DFT results

1. Sr₂HgO₂Br₂ in C2/m: r2SCAN average Bader volume per Sr atom 18.7 Å3, average Bader volume per Hg atom 23.4 Å3, average Bader volume per O atom 15.7 Å3, average Bader volume per Br atom 36.4 Å3
2. nickel titanium vanadium sulfide (NiTiVS₄) in Imma: r2SCAN average Bader volume per Ni atom 12.6 Å3, average Bader volume per Ti atom 9.1 Å3, average Bader volume per V atom 9.5 Å3, average Bader volume per S atom 22.1 Å3
3. AmP3O9 in C2221: r2SCAN average Bader volume per Am atom 17.4 Å3, average Bader volume per P atom 2.9 Å3, average Bader volume per O atom 16.2 Å3
4. BaCaCu₂Zn₂ intermetallic in P3̄m1: r2SCAN average Bader volume per Ba atom 30.0 Å3, average Bader volume per Ca atom 13.8 Å3, average Bader volume per Cu atom 23.9 Å3, average Bader volume per Zn atom 23.6 Å3